{"formula": "CF₂ on H-terminated 4H-SiC(0001), all top-layer Si dangling bonds capped by H", "case": "undissociated, 1.02 molecules/nm²", "xc": "HSE06-D3//r2SCAN+rVV10", "remark": "not checked against measurements; at best metastable, as a reacted form is lower in r2SCAN+rVV10", "binding energy to the surface (negative if bound) [eV]": -0.12}
{"formula": "pristine Ru(0001)", "case": "reaction [C6H17N2Si]* + Ti(NMe2)4 → NMe2* + [C6H17N2Si]Ti(NMe2)3* (Ti(NMe2)4 = tetrakis(dimethylamido)titanium) at a full inhibitor layer of bis(dimethylamino)dimethylsilane (bound by SiMe2(NMe2)2 → SiC6H17N2* + ½ H2; 1.9 per nm²), less one molecule per cell,, cell footprint 1.57 nm², gas pressure set to 10 Pa", "xc": "transition-state theory on rev-vdW-DF2//r2SCAN+rVV10", "remark": "not checked against measurements; from a constrained structure, not a true saddle; with estimated vibrations", "log10 of the rate constant from the adsorbed state in s⁻¹ at 250 °C": -15.5}
{"formula": "amorphous 1:2:1 indium-gallium-zinc oxide", "case": "Ga atom (neighbours O at 1.79, 1.80 and 1.86 Å; nearest metal Ga at 3.03 Å; 2.61 Å from the defect) at an O vacancy holding one H (charge 0; as H on metal; the missing O was bonded to 1 In and 2 Ga; nearest metals Ga at 1.9 Å, In at 2.1 Å, Ga at 2.6 Å, Zn at 2.7 Å and In at 3.3 Å)", "xc": "LAK on r2SCAN geometries", "remark": "not checked against measurements; a learned potential made the glass; the isotropic part lacks core polarization; this form is never the stable one in HSE06", "⁶⁹Ga isotropic hyperfine coupling constant [MHz]": 581, "smallest-magnitude principal value of the ⁶⁹Ga hyperfine tensor [MHz]": 536, "⁶⁹Ga hyperfine principal value (intermediate in magnitude) [MHz]": 537, "largest-magnitude principal component of the gallium-69 hyperfine interaction [MHz]": 669}
{"formula": "reaction Hf(N(CH3)2)(Cp)* → Hf(Cp)* + N(CH3)2* on Si-terminated HfSi(210) (axes b < c < a)", "xc": "RPBE//rev-vdW-DF2", "activation energy from the adsorbed reactant [eV]": 1.42}
{"formula": "α-cristobalite SiO2(101) with 4.9 single silanols per nm²", "case": "band of the Si-O stretch of OH bonded to Si (mixed with the motion of the slab's own bonds; bend of OH bonded to Si; 2 modes per cell) at the reacting site after the step O-H* + SiH2I2 → O-SiH2I* + HI, 1.6 nm² cell", "xc": "r2SCAN+rVV10", "remark": "the product may have lower forms", "average interatomic distance in the bonds that stretch [Å]": 1.626, "Cartesian interatomic force constant along the bond [eV/Å²]": 26.9, "fraction of the band's vibrational character from the assigned motion [%]": 52}
{"formula": "hydrogen-free a-SiOC containing 9 at.% carbon (Si₄₂C₁₀O₆₄ cell)", "case": "one HCl molecule, min.-energy site, 1 cell, d(center–nearest atom) = 3.31 Å in pristine glass, min. contact d(H···O) = 2.15 Å", "xc": "rev-vdW-DF2 on r2SCAN+rVV10 geometries", "remark": "not checked against measurements; the glass is a bond-switching model; for the intact gas, which may also react with the glass", "E_sol (vs. free gas, < 0 if bound) [eV]": -0.43}
{"formula": "a-Si₃N₄ with an areal density of 4.3 per nm² for NH₂ and 4.3 per nm² for NH", "case": "reaction N-H* + Ru(dmpd)2 → N-Ru(dmpd)* + Hdmpd (Ru(dmpd)2 = bis(2,4-dimethylpentadienyl)ruthenium) at a full inhibitor layer of acetylacetone (enol) (bound by Hacac + NH2* → C5H7O2* + NH3; 3.4 per nm²), less one molecule per cell,, cell footprint 1.16 nm², gas pressure set to 10 Pa", "xc": "transition-state theory on rev-vdW-DF2//r2SCAN+rVV10", "remark": "not checked against measurements; a higher saddle may lie on the way; its edge-sharing tetrahedra may be unusually reactive; one patch of a glass that a learned potential made; the slab has a lower form; with estimated vibrations", "Arrhenius activation energy Ea with the adsorbed state as initial state, T = 250 °C [eV]": 2.64, "log10 of the rate constant from the adsorbed state in s⁻¹ at 250 °C": -12.6, "base-10 logarithm of the reactive sticking coefficient, 250 °C": -26.2}
{"formula": "amorphous SiCN:H with a hydrogen content of 39 at.% (simulation cell Si₃₆N₂₂C₂₈H₅₄)", "case": "reaction Si-CH3 + H2S → Si-SH + CH4 of one molecule with one Si-CH3 bond, at one 1.85 Å bond picked as typical, with the attacked Si bonded to 1 H, 2 N and 1 C, and the leaving C to 3 H and 1 Si at angles of 110°, 111° and 111° to the bond, with the molecule beside it, before it reacts", "xc": "r2SCAN+rVV10", "remark": "the glass is a bond-switching model", "Bader charge on Si at the site of attack [e]": 2.93, "net atomic charge of the leaving C from Bader analysis [e]": -0.76, "Bader charge q of the S from the incoming molecule [e]": 0.02, "transferred-H Bader charge [e]": 0.00}
{"formula": "Hf1 O4 Zr1", "sg": "No. 7", "case": "hydrogen in an interstitial position neighboring substitutional tantalum on the hafnium site, polar orthorhombic phase, Hf and Zr in alternate (001) planes, charge 0, C1 symmetry, local vibrational mode: the 3rd highest of 3", "xc": "r2SCAN meta-GGA", "H→D isotope shift of the defect's harmonic vibrational frequency [cm⁻¹]": -315.7, "ratio of harmonic wavenumbers before and after replacing the H atom in the defect with deuterium": 1.359}
{"formula": "adsorbed O atom on Ge(100)-2×1 with each dimer capped by one OH and one H and all OH groups along one side of the row", "case": "coverage of 0.78 × 10¹⁴ cm⁻²", "xc": "r2SCAN+rVV10", "remark": "a bond of the surface opens", "E_def,surf [eV]": 0.90, "interaction energy (E_int) of the distorted fragments, adsorbate and surface [eV]": -6.46, "dispersion component of the adsorption energy from the nonlocal correlation functional [eV]": -0.07, "ΔZPVE upon adsorption [eV]": 0.08, "maximum harmonic frequency of the adsorbate [cm⁻¹]": 785}
{"formula": "a-In-Zn-O (cation ratio In:Zn = 1:3)", "case": "In atom (bonded to 5 O; to 6 O without the defect; 2.56 Å from the defect) at an O vacancy (charge +2; the missing O was bonded to 1 In and 3 Zn; nearest metals Zn at 2.0 Å, Zn at 2.3 Å, In at 2.6 Å, Zn at 2.7 Å and Zn at 3.3 Å)", "xc": "HSE06 on r2SCAN geometries", "remark": "such values missed their lab check, which had only other elements; a learned potential made the glass", "C_Q(¹¹⁵In) [MHz]": 321}
{"formula": "low-density amorphous InGaZnO₄ (5.24 g/cm³)", "case": "O atom (neighbours Ga at 1.82 Å (which has 3 O), Zn at 2.01 Å (4 O), In at 2.06 Å (6 O); 2.92 Å from the defect) at an O vacancy (charge +1; the missing O was bonded to 1 Ga and 2 Zn; nearest metals Ga at 1.8 Å, Zn at 2.0 Å, Zn at 2.2 Å, Zn at 3.0 Å and Ga at 3.6 Å)", "xc": "r2SCAN meta-GGA", "remark": "not checked against measurements; a learned potential made the glass; this form is never the stable one in HSE06", "¹⁷O isotropic hfcc [MHz]": -55.3, "¹⁷O HFC tensor principal value of least magnitude [MHz]": -36.3, "principal ¹⁷O HFCC (middle in magnitude) [MHz]": -36.8, "largest-magnitude ¹⁷O A-tensor principal component [MHz]": -92.7}
{"formula": "Fe_W–V_Se complex in free-standing monolayer 2H-WSe₂", "xc": "HSE06 hybrid DFT", "remark": "such sites, shapes and spins missed their lab check", "Bader charge of the Fe atom in charge state -1 [e]": 0.90, "net magnetic moment from spin at q = -2 [μB]": 4, "nearest-neighbor Fe–Se distance in charge state -2 [Å]": 2.42, "Bader charge of the Fe atom in charge state -2 [e]": 0.94}
{"formula": "gaseous (CH3)2CHNHC(N(CH3)2)NC(CH3)2", "xc": "ωB97M-V//ωB97X-D3(BJ)", "remark": "not checked against measurements", "adiabatic electron affinity [eV]": 0.07}
{"formula": "regular silicon-silicon bond near the interface of SiO₂ on Si₀.₇₅Ge₀.₂₅(001) biaxially strained to match silicon", "case": "1.6 Å into the Si0.75Ge0.25 from interface 1, total charge 0, reaction: among the atoms of Si-Si + H2O, a step that breaks Si-Si and O-H and forms Si-O, Si-H and Si-O", "xc": "r2SCAN + transition-state theory with a kT/h prefactor", "remark": "one path at one site in one model; a more direct path may be much lower; not checked against measurements", "log10 kf (kf in s⁻¹, ZPE-corrected) at 125 °C": -15.1, "log10 kf (kf in s⁻¹, ZPE-corrected) at 400 °C": -3.5, "log10 kr (s⁻¹, ZPE-corrected, T = 125 °C)": -13.1, "log10 kr (s⁻¹, ZPE-corrected, T = 400 °C)": -2.3}
{"formula": "free-standing monolayer 2H-MoTe2", "xc": "r2SCAN+rVV10 with spin–orbit coupling", "remark": "such values missed their lab check", "absolute VBM energy (vacuum level = 0) [eV]": -4.95}
{"formula": "near-interfacial V_O in an amorphous HfO₂/InGaZnO₄ bilayer, both layers amorphous", "case": "0.1 Å into the amorphous InGaZnO4 from interface 2, total charge 0, reaction: the O vacancy + H2 → 2 H on its cations", "xc": "RPBE + transition-state theory with a kT/h prefactor", "remark": "one path at one site in one model; not checked against measurements", "log10 kr (s⁻¹, ZPE-corrected, T = 125 °C)": 10.9, "log10 kr (s⁻¹, ZPE-corrected, T = 400 °C)": 11.9}
{"formula": "gas-phase reaction NbCp(CO)4 → NbCp(CO)3 + CO", "xc": "r2SCAN+rVV10//PBE0-D3(BJ)", "remark": "not checked against measurements; a ground state's spin is unsure", "enthalpy of reaction at 298 K [kJ/mol]": 215.5}
{"formula": "amorphous 1:3:2 indium-gallium-zinc oxide", "case": "O atom (bonded to 2 Ga and 2 Zn; 3.55 Å from the defect) at interstitial H (charge +1; as a hydroxyl; nearest metals Zn at 2.4 Å, Zn at 2.5 Å, Ga at 2.6 Å, Zn at 2.7 Å and In at 2.7 Å)", "xc": "r2SCAN meta-GGA", "remark": "such values missed their lab check; a learned potential made the glass", "electric quadrupole coupling constant C_Q of the O-17 nucleus [MHz]": -2.12, "EFG asymmetry parameter η": 0.80}
{"formula": "single gas-phase pair of neutral He and Si atoms", "case": "lowest-energy state found, zero impact parameter, as a function of c.m. collision energy", "xc": "scalar-relativistic PBE0", "remark": "not checked against measurements", "apsis of the collision at 1000 eV [Å]": 0.1648, "apsis of the collision at 3000 eV [Å]": 0.0822}
{"formula": "an O vacancy near the interface of amorphous Al2O3 on amorphous In3GaZn2O8", "case": "2.6 Å into the amorphous In3GaZn2O8 from interface 1", "xc": "r2SCAN meta-GGA", "remark": "one site in one model; shallow levels aren't counted; the defect moves or rebonds away from this site; a lower structure may be missing", "stable charge state across the a-In₃GaZn₂O₈ band gap [e]": 2}
{"formula": "Ir(111), with a quarter layer of O in fcc hollows (2×2)", "case": "O atom (bonded to C and Mo) of intact adsorbed Mo(CO)6, coverage 0.98 per nm²", "xc": "PBEsol ΔSCF on r2SCAN+rVV10 geometries", "remark": "not checked against measurements; partly dissociated, with a bond stretched by over 18%; at best metastable, as a reacted form is lower; a bond of the surface opens", "core-level shift (CLS) of O 1s, after addition of the surface's pre-adsorption work function, with respect to O bound to C in the free hexacarbonylmolybdenum(0) molecule [eV]": -1.38}
{"formula": "hydroxylated monoclinic ZrO₂(1̄11) with 4.5 bridging OH nm⁻²", "case": "reaction [C4H8O]H* + Ru(EtCp)2 → [C4H8O]Ru(EtCp)* + EtCpH (Ru(EtCp)2 = bis(ethylcyclopentadienyl)ruthenium) at a full inhibitor layer of butanal (bound by butanal + H* → C4H9O*; 3.0 per nm²), cell footprint 1.33 nm², gas pressure set to 10 Pa", "xc": "transition-state theory on optB88-vdW//r2SCAN+rVV10", "remark": "not checked against measurements; from a constrained structure, not a true saddle; with estimated vibrations", "Arrhenius activation energy Ea with the adsorbed state as initial state, T = 250 °C [eV]": 1.83, "log10 of the rate constant from the adsorbed state in s⁻¹ at 250 °C": -5.1, "log10 kr (reverse reaction, kr in s⁻¹) at 250 °C": 10.2, "base-10 logarithm of the reactive sticking coefficient, 250 °C": -15.9}
{"formula": "gas-phase reaction NiCl2(cod) → NiCl(cod) + Cl", "case": "cod: 1,5-cyclooctadiene", "xc": "a collision-limit estimate on PBE0-D3(BJ)", "remark": "not checked against measurements; a ground state's spin is unsure", "common logarithm of an upper bound on the high-pressure-limit rate constant in s⁻¹ at 200 °C": -11.8, "common logarithm of an upper bound on the high-pressure-limit rate constant in s⁻¹ at 300 °C": -6.9, "common logarithm of an upper bound on the high-pressure-limit rate constant in s⁻¹ at 400 °C": -3.4}